Compound & Space group & System & Theory & Remark & Result \\
\hline
In-Ga-Zn oxide (amorphous, 1:1:2 metal atomic ratio) & - & O atom (neighbours Ga at 1.87 Å (which has 4 O), Zn at 1.90 Å (3 O), Zn at 2.00 Å (4 O), Zn at 2.38 Å (4 O)), quenched, defect-free, sample ID 5, 1 eV broadening applied, energy calibrant: measured ZnO peak & LAK with a full core hole on r2SCAN geometries & such values missed their lab check; a learned potential made the glass & O K-edge onset energy (σ = 0.25 Mb) 532.63 eV; centroid energy of the O K-edge absorption spectrum between 528 and 548 eV 538.38 eV; energy of the 1st of 2 peaks in the oxygen K-edge X-ray absorption spectrum 535.2 eV; photon energy of O K-edge absorption peak 2 of 2 546.0 eV \\
In-Ga-Zn oxide (amorphous, 2:1:3 metal atomic ratio) & - & In atom (bonded to 5 O at 2.02 to 2.20 Å), quenched structure 5, no defects & LAK on r2SCAN geometries & such values missed their lab check, which had only other elements; a learned potential made the glass & QCC C_Q for In-115 -120 MHz \\
diamond(100)-(2×1), with one H on each dimer atom & - & etch step (*C)2(*CH)CH + HF(g) → (*C)(*CH)CHF + *CH (HF breaking the C-C back bond), 1.01 nm² cell & r2SCAN+rVV10 & charges from the smooth valence density & q$_{Bader}$(reacting F) at the TS -0.66 e; q$_{Bader}$(reacting H) at the TS 0.10 e \\
Si$_{2}$N$_{2}$O & - & recoiling N atom, sinoite-type, a > b > c, coordinated by 3 Si, 200-atom cell, T = 0 K, initial velocity along [0.71 -0.33 1], 32° from a bond vector toward a neighbor, aimed to miss the Si atom 1.4 Å ahead by 0.9 Å, one run at a recoil energy of 29.7 eV & DFT-r2SCAN & not checked against measurements & trajectory's peak potential energy above that of the defect-free crystal 21.98 eV \\
HBr on am-Ta$_{2}$O$_{5}$ with a surface OH concentration of 4.7×10¹⁴ cm⁻² & - & coverage 0.79 per nm², reacted: split into Br (on Ta) and H (on O), 1 Br-H bond opened & rev-vdW-DF2//r2SCAN+rVV10 & not checked against measurements; one small patch, and a learned potential made the glass; the surface is metastable, as it has a lower form; other products may be lower & reactive adsorption energy relative to the gas-phase molecule (negative = exothermic) -1.31 eV \\
β-Si$_{3}$N$_{4}$(0001) surface with 6.0 NH$_{2}$ and 6.0 NH groups per nm² & - & etch step (*N)SiF3 + ClF3(g) → *N(ClF2) + SiF4(g) (ClF3 breaking the last Si-N back bond; once the site has reacted with 2 HF), surface unit cell of 1.50 nm² & RPBE//r2SCAN+rVV10 & not checked against measurements & reaction energy from the separated reactants to the separated products -2.40 eV \\
surface obtained by adding 3.9 Cl atoms per nm² to bare Cu(100) & - & recoil ejection of Cu from the surface, kick along the outward normal to Cu, 8 Cu-Cu and 1 Cu-Cl bonds to the surface, 1.69 Å below the highest atom, 1.01 nm² cell at 0 K, one trajectory at 5.417 eV recoil & r2SCAN molecular dynamics & - & peak pull-back force F$_{max}$(Cu) 2.16 eV/Å; height of the Cu atom above its initial position when the force peaks 1.01 angstrom; ejection angle from the surface normal as the Cu clears the surface 35 °; kinetic energy of the outgoing copper atom transverse to the surface normal as it comes free 0.12 eV; total kinetic energy of the slab atoms at the moment the Cu comes clear 0.42 eV; largest displacement of any substrate atom when the copper atom breaks free of the surface 0.49 angstrom \\
a-In-Ga-O (cation ratio In:Ga = 1:5) & - & O atom (bonded to 1 In and 2 Ga; 2.92 Å from the defect) at an O vacancy holding one H (charge +1; as H on metal; the missing O was bonded to 3 Ga; nearest metals Ga at 1.9 Å, Ga at 2.1 Å, Ga at 2.4 Å, Ga at 3.4 Å and Ga at 3.6 Å) & DFT-r2SCAN & such values missed their lab check; a learned potential made the glass; includes a lasting rearrangement of the glass & electric quadrupole coupling constant C_Q of the O-17 nucleus 5.80 MHz; electric field gradient asymmetry parameter 0.43 \\
(Nd, Al) co-substituted perovskite CaTiO$_{3}$ (3 Nd on Ca sites and 3 Al on Ti sites per 8 formula units) & - & P1, one SQS, σ$_{ij}$ = 0, pseudocubic frame with a ≤ b ≤ c & DFT (LDA) & not checked against measurements & a-axis lattice constant 3.747 angstrom; lattice parameter b 3.757 angstrom; unit-cell edge length c 3.763 angstrom; volume per f.u. 52.98 Å³ \\
wurtzite BeO & P6$_{3}$mc & (F$_\text{O}$–Va$_\text{O}$) defect complex, q = -1 & DFT-r2SCAN & leaves out electrons in basins with no nucleus & Bader partial charge q on one beryllium atom lying 4.2 Å from the defect center 1.72 e \\
α-cristobalite SiO$_{2}$(101) surface with 2.4 OSi(CH3)3 and 2.4 OH groups per nm² & - & C atom (in a molecule with no bond to the surface; bonded to 3 H and N; one of 4 alike) of intact adsorbed Zr(NEtMe)4, at a coverage of 0.61/nm² & r2SCAN ΔSCF on r2SCAN+rVV10 geometries & not checked against measurements; one of several forms of this termination & C 1s core-level shift (CLS) vs. gas-phase Zr(NEtMe)4 C bonded to 3 H and N, mean of 4 alike atoms -0.78 eV; initial-state part of the C 1s shift (relative to C bonded to 3 H and N in gaseous Zr(NEtMe)4, a mean over 4 such atoms) -0.27 eV; final-state (screening) part of the C 1s shift (relative to C bonded to 3 H and N in gaseous Zr(NEtMe)4, a mean over 4 such atoms) -0.51 eV \\
Mo at the Al site near the interface of a-Al$_{2}$O$_{3}$ on ML MoS$_{2}$ & - & interface 1, depth 2.0 Å into a-Al$_{2}$O$_{3}$, 4 oxygen neighbors & HISS & one site in one model; includes a wider rearrangement of the stack; the defect moves or rebonds away from this site; not converged with the cell's size; an unsure charge correction; the same calculation in HSE06 missed its lab check & effective correlation energy U for defect charge q = +2 1.35 eV \\
ferroelectric orthorhombic HfO$_{2}$ & - & (F$_\text{O}$–Va$_\text{O}$) defect complex, charge state 0, total spin 1/2, O sites with CN = 3 (avg. O–Hf 2.10 Å) and CN = 4 (avg. 2.18 Å), point group ≈ C1 & DD-PBE0 on HSE06 geometries & the electron may be partly the host's own & spin population summed over all F atoms 0.05 electrons; spin population summed over all Hf atoms 0.69 electrons; spin population summed over all O atoms 0.26 electrons \\
diamond cubic Si & Fd$\bar{3}$m & (In$_\text{Si}$–Se$_\text{Si}$) defect complex, charge 0, spin 1/2, about C3v symmetry, nucleus: Si with 4 Si at 2.36 Å, 4.49 Å from the atom with the most spin, mean of 3 alike & DFT-HSE06 & probably depends on the cell's size; the isotropic part lacks core polarization & ²⁹Si HFC A$_{xx}$ (principal value of smallest magnitude) -9.11 MHz; intermediate-magnitude principal value of the ²⁹Si hyperfine tensor -9.24 MHz; largest-magnitude principal value of the ²⁹Si hyperfine tensor -9.30 MHz \\
fluorinated wurtzite ZnO(10-10), with 11.9 F per nm² & - & C atom (bonded to 2 H, O and C) of intact adsorbed EtOH, coverage 0.75 per nm² & HSE06 ΔSCF on r2SCAN+rVV10 geometries & its lab check passed, but had no case like this; the surface is metastable, as it has a lower form & binding energy E$_{b}$ of the carbon 1s level with respect to the vacuum level of the surface without adsorbates (calibrated to one measured line) 292.57 eV \\
reaction AlH3(N(CH3)3)* → AlH2(N(CH3)3)* + H* on Al-terminated γ-TiAl(110) precovered with 3.7 N(CH3)2 per nm² & - & 1.37 nm² surface supercell & harmonic transition-state theory on rev-vdW-DF2 & this method missed its lab check on clean surfaces' barriers; the layer rearranges into a higher form than its reference, and a lower one may exist; may be too fast, as any rise to the separated fragments isn't counted & log10 of the reactive sticking probability at 300 °C, assuming no blocking by the layer 0.0 \\
a single Mn adatom on Mo(110) under 1.5% of biaxial compression & - & - & r2SCAN+rVV10 & - & closest Mo separation at the diffusion saddle point (lowest-barrier hop) 2.58 angstrom; height above the topmost atom of the clean surface at the saddle point of the lowest-barrier hop 2.15 angstrom; Bader charge at the transition state of the lowest-barrier hop 0.29 e; adatom spin moment magnitude (Hirshfeld) at the lowest-barrier hopping saddle point 4.46 μ_B \\
rutile SnO$_{2}$ & - & (Sb$_\text{Sn}$–Va$_\text{Sn}$) defect complex, charge -2, spin 1/2, about C1 symmetry, nucleus: O with 2 Sn at 2.06 to 2.09 Å, with the most spin & r2SCAN on HSE06 geometries & not fully relaxed; in a test radical the isotropic part was over 25% off the all-electron value & ¹⁷O Fermi contact term -100 MHz; uniaxial hyperfine constant b of the oxygen-17 nucleus (A∥ = a + 2b) -125 MHz \\
the aqueous cleavage of the Sc-N bond of ScF2(H2O)-NHSc(OH)2(H2O) (a cluster model of ScN) by HF & - & 3 further explicit waters, etchant at 1 mol/L, a path on which the metal first binds the new group & r2SCAN-D4/SMD//B3LYP-D4 & this method missed its lab check; the metal has fewer neighbors than in many solids, so may react far more easily than its film; the metal may hold too few waters; ωB97M-V's barriers on metals are below measured ones; forms with a further bridge, which can be much lower, were left out & Gibbs free energy of activation ΔG‡ at 25 °C for the greatest climb from the reactants or any previously reached minimum 41.9 kJ mol⁻¹; log10 k (Eyring, per bond, k in s⁻¹, 25 °C, 1 M etchant) 5.5 \\
ordered Hf$_{0.5}$Zr$_{0.5}$O$_{2}$ & Cmmm & Ca$_\text{Hf}$, optimal growth conditions for doping, Ca at -5.74 eV and Hf at -9.21 eV on a chemical-potential scale where the pure elements are 0 & r2SCAN with HSE06 band edges + a polaron self-interaction correction & the host itself is unstable; the chemical potentials are unsure; not checked against measurements & defect formation energy at the valence band maximum (q = -1) 4.35 eV \\
ligand-exchange pathway from GaH(CH$_{3}$)$_{2}$ + SiH$_{4}$ to GaH$_{2}$(CH$_{3}$) + SiH$_{3}$CH$_{3}$ in the gas phase & - & - & transition-state theory with Eckart tunneling on r2SCAN-D4//ωB97X-D3(BJ) & not checked against measurements & log10 k at 100 °C (high-pressure limit, k in cm³ molecule⁻¹ s⁻¹) -28.0; log10 k at 200 °C (high-pressure limit, k in cm³ molecule⁻¹ s⁻¹) -25.0; log10 k at 300 °C (high-pressure limit, k in cm³ molecule⁻¹ s⁻¹) -22.9; log10 k at 400 °C (high-pressure limit, k in cm³ molecule⁻¹ s⁻¹) -21.5 \\
cubic GaAs & - & (N$_\text{As}$–Si$_\text{Ga}$) defect complex, charge 0, spin 1/2, about Cs symmetry, nucleus: Ga with 1 N at 2.16 Å and 3 As at 2.50 to 2.51 Å, 3.34 Å from the atom with the most spin, mean of 2 alike & DFT-HSE06 & this charge is never the stable one; probably depends on the cell's size & N↑ − N↓ in the atom's Voronoi cell 0.073 electrons; s contribution to the site's PAW-sphere spin magnetisation 0.036 electrons; p-orbital spin population in the atom's PAW sphere 0.020 electrons; d-orbital spin population in the atom's PAW sphere 0.001 electrons \\
Zn diffusion along the coincidence interface of Cu(111) with bcc Ta(110) & - & matched at 14:10 surface cells, rotated by 10.2°, Ta strained by 3.1% and -2.7% & DFT-r2SCAN & this method missed its lab check; an idealized interface & E(substitutional Zn) − E(most stable Zn state there) 0.00 eV; E(Zn_Cu + V_Cu pair) − E(most stable Zn state there) 0.46 eV \\
In-Ga-Zn oxide (amorphous, 5:1:6 metal atomic ratio) & - & Zn atom (bonded to 5 O at 1.98 to 2.16 Å), quenched structure 7, no defects & r2SCAN with semicore states & such values missed their lab check; a learned potential made the glass & QCC C_Q for Zn-67 20.1 MHz \\
clean amorphous Al$_{2}$O$_{3}$ surface & - & C atom (bonded to 3 H and C) of intact adsorbed EtOH, at a coverage of 0.90/nm² & HSE06 ΔSCF on r2SCAN+rVV10 geometries & not checked against measurements; one small patch, and a learned potential made the glass; at best metastable, as a reacted form is lower & ΔE$_{B}$(C 1s) vs. CH3CH2OH(g) (C atom bonded to 3 H atoms and to C) 0.51 eV \\
β-Ga$_{2}$O$_{3}$ & C2/m & (Sn$_\text{Ga}$–Zn$_\text{Ga}$) defect complex, lowest-energy configuration for each charge state & DFT-HSE06 & the supercell may bias an open shell's anisotropy; not checked against measurements & slope of defect formation energy vs. (001) biaxial tensile strain, charge state +1, Fermi level at VBM -150 meV/%; strain coefficient of the formation energy for uniaxial stress along [100], tension positive, charge state q = +1, E$_{F}$ = VBM -19 meV/% \\
MoSi$_{2}$(001)/Pca2_1-Hf$_{0.5}$Zr$_{0.5}$O$_{2}$(001)/MoSi$_{2}$(001) junction in short circuit with Si termination of both electrodes & - & 8 cation planes thick, ordered alloy, tetragonal MoSi2 strained to fit the film, abrupt single-domain model, polarization counted from cubic fluorite & r2SCAN+rVV10 & not checked against measurements & out-of-plane electric field E$_{film}$ (negative if opposed to the polarization P) 5.5 MV/cm \\
amorphous Ga-Zn oxide (Ga:Zn = 1:2) & - & O atom (bonded to 1 Ga and 2 Zn; 3.13 Å from the defect) at an O vacancy (charge 0; the missing O was bonded to 1 Ga and 2 Zn; nearest metals Zn at 1.3 Å, Ga at 1.6 Å, Zn at 2.2 Å, Zn at 3.4 Å and Ga at 3.4 Å) & HSE06 on r2SCAN geometries & such values missed their lab check; a learned potential made the glass & electric quadrupole coupling constant C_Q of the O-17 nucleus 4.82 MHz \\
bare rutile TiO2(110) & - & ordered monolayer of the amine C18H39N (R-NH2 → RNH2*, R = octadecyl) & BEEF-vdW on rev-vdW-DF2 geometries & not checked against measurements; sensitive to the slab's thickness; a small difference, which magnifies errors; at one density or more, not every molecule is bonded to the surface & reaction energy ΔE$_{r}$ per molecule inserted into the monolayer (from 3.49 to 5.23 molecules/nm², negative if downhill) -1.7 eV \\
extra silver atom in CH$_{2}$-bridged organosilicate glass (SiCOH) with a CH$_{2}$ bridge fraction of 0.25 & - & charge state +1, E$_{F}$ at midgap, averaged over the lowest-energy site of each cell & HSE06 on r2SCAN geometries & not checked against measurements; the glass is a bond-switching model & solution energy relative to a free Ag atom -0.42 eV \\
otherwise H-passivated Ge(111) surface & - & reaction I* + H* → HI(g) (recombinative desorption) at two neighbouring top atoms (Ge-I and Ge-H), surface cell area 1.25 nm² & r2SCAN+rVV10 & - & zero-point vibrational energy (ZPVE) correction to the reaction energy for forming the separated products -0.09 eV \\
reaction Ti(CH3CH(CH2)O)(CH3CH(CH3)O)* → Ti(CH3CH(CH3)O)* + CH3CH(CH2)O* on Si/Ti-terminated Ti5Si3(0001) & - & - & harmonic transition-state theory on optB88-vdW//rev-vdW-DF2 & the same calculation in rev-vdW-DF2 missed its lab check on barriers; the program warned about an electronic state & lg(k$_{fwd}$/s⁻¹) at 200 °C -3.7; lg(k$_{fwd}$/s⁻¹) at 300 °C -0.7; lg(k$_{fwd}$/s⁻¹) at 400 °C 1.4; log10 k$_{b}$ (s⁻¹ per site, unit coverages) at 300 °C 3.5 \\